Computed values

Q: What does optB88-vdW//rev-vdW-DF2 give for the reaction Ni(CH2CHCH2)(Cp)* → Ni(Cp)* + CH2CHCH2* on Ni-terminated δ-Ni2Si(100) (axes b < a < c) precovered with 7.6 H per nm² (supercell area of 1.05 nm²) (remark: the same calculation in rev-vdW-DF2 missed its lab check on clean surfaces' barriers; the layer rearranges into a higher form than its reference, and a lower one may exist; close to its periodic image, so may depend on the cell's size; a lower path may have been missed; only an estimate, as no saddle converged)?
A: The energy of the transition state relative to the gas-phase reactant is -1.44 eV.

Q: What does RPBE//rev-vdW-DF2 give for Al(CH$_3$)$_3$* dissociation to Al(CH$_3$)$_2$* + CH$_3$* on Mo(110) with 2.3 acac/nm² preadsorbed (1.75 nm² cell, acac: acetylacetonate) (remark: the layer has a lower arrangement that the search missed)?
A: The energy of the transition state relative to the gas-phase reactant is 1.14 eV.

Q: What does r2SCAN+rVV10//rev-vdW-DF2 give for the reaction Ru(cymene)(chd)* → Ru(cyclo[CH2CHCHCHCHCH])(cymene)* + H* on Ru(10-15) precovered with 5.9 O per nm² (1.69 nm² cell, chd: 1,3-cyclohexadiene, cymene: p-cymene) (remark: the same calculation in rev-vdW-DF2 missed its lab check on clean surfaces' barriers; the barrier may be far too high, as the path may not begin at the reactant's lowest pose; the layer rearranges into a higher form than its reference, and a lower one may exist; the search may have missed a lower arrangement of the layer)?
A: The energy of the transition state relative to the gas-phase reactant is -2.95 eV.

Task: estimate the rev-vdW-DF2 result for SiH$_3$N(CH$_3$)$_2$* → SiH$_2$N(CH$_3$)$_2$* + H* on the Si-terminated tetragonal MoSi$_2$(112) surface with 1.8 C$_6$H$_6$/nm² preadsorbed (supercell area of 1.65 nm²) (remark: this method missed its lab check on clean surfaces' barriers; the barrier may be too high, as the path starts above the reactants' lowest state; any barrier to entering the layer is left out).
Answer: energy of the transition state relative to the gas-phase reactant -0.10 eV

Task: estimate the r2SCAN+rVV10//rev-vdW-DF2 result for the reaction Al(C2H5)2(EtCp)* → Al(C2H5)(EtCp)* + C2H5* on Al-terminated NiAl(100) (remark: the same calculation in rev-vdW-DF2 missed its lab check).
Answer: energy of the transition state relative to the gas-phase reactant -2.46 eV

Task: estimate the optB88-vdW//rev-vdW-DF2 result for the reaction TiCpCl3* → Ti(cyclo[CCHCHCHCH])Cl3* + H* on Al-terminated γ-TiAl(110) precovered with 7.3 CH3 per nm² (supercell area of 1.37 nm²) (remark: the same calculation in rev-vdW-DF2 missed its lab check on clean surfaces' barriers; the barrier may be too high, as the path starts above the reactants' lowest state; the surface itself rearranges; counts from the reactant's rearranged layer; the top may be too high, as its layer is in a higher form than the reactant's; a lower path, on which other bonds change too, may exist).
Answer: energy of the transition state relative to the gas-phase reactant 1.68 eV and energy of the transition state less that on the clean surface, both relative to the gas 1.57 eV

Q: What does RPBE//rev-vdW-DF2 give for SiH$_3$N(CH$_3$)$_2$* dissociation to N(CH$_3$)$_2$* and SiH$_3$* on the Si-terminated TaSi$_2$(10$\bar{1}$2) surface at a precoverage of 6.5 I nm⁻² (supercell area of 1.53 nm²) (remark: the surface itself rearranges; the layer rearranges into a higher form than its reference, and a lower one may exist; the search may have missed a lower arrangement of the layer)?
A: The energy of the transition state relative to the gas-phase reactant is 4.39 eV.

Task: estimate the optB88-vdW//rev-vdW-DF2 result for the reaction WO2Cl2* → WOCl2* + O* on Si-terminated tetragonal WSi2(112) precovered with 8.0 Cl per nm² (1.24 nm² cell) (remark: the same calculation in rev-vdW-DF2 missed its lab check on clean surfaces' barriers; the layer has a lower arrangement that the search missed; the surface itself rearranges; the layer rearranges into a higher form than its reference, and a lower one may exist; may include a further rebuilding of the surface).
Answer: energy of the transition state relative to the gas-phase reactant 0.17 eV and energy of the transition state less that on the clean surface, both relative to the gas 2.11 eV